DFT results

Compound	Space group	Case	Functional	Remark	In-plane normal stress (along [1-10], at the highest stress, positive in tension) [GPa]	In-plane normal stress (perpendicular to [1-10] in the plane, at the highest stress, positive in tension) [GPa]	Shortest Co-Al distance (among the unstrained crystal's neighbours, at the highest stress) [Å]	Longest Co-Al distance (among the unstrained crystal's neighbours, at the highest stress) [Å]	Shortest Co-Co distance (among the unstrained crystal's neighbours, at the highest stress) [Å]	Longest Co-Co distance (among the unstrained crystal's neighbours, at the highest stress) [Å]
cobalt monoaluminide (CoAl)	Pm-3m, no. 221	under uniaxial strain perpendicular to (111), in-plane lattice parameters fixed	r2SCAN	run without spin, though a magnetic state lies lower at the highest stress	15.4	15.4	2.52	3.10	3.09	3.09